BrOPaTe (R3m, rhombohedral) / DFT-HSE06 / theoretical E$_{gap}$: 0.84 eV
Cu$_{4}$GeSi$_{3}$Sr$_{2}$ (P$\bar{4}$m2, tetragonal) / DFT-r2SCAN (remark: metallic, and in good metals electrons carry most of the heat) / B/G: 1.77 / longitudinal elastic wave velocity (v$_{l}$): 5.24 km s⁻¹ / transverse wave speed c$_{T}$: 2.97 km s⁻¹ / average speed of sound: 3.31 km s⁻¹ / T$_{D}$: 379 K / amorphous limit of the lattice thermal conductivity: 0.92 W/m·K
Co$_{4}$PtV (P6/mmm, hexagonal) / DFT-r2SCAN / reflectance (λ = 450 nm): 63 % / reflectance (λ = 550 nm): 61 % / reflectance (λ = 633 nm): 61 % / reflectance (λ = 650 nm): 61 %
Cs2MnFe(CN)6 (Fm-3m) / DFT-r2SCAN / bulk modulus B$_{0}$: 55 GPa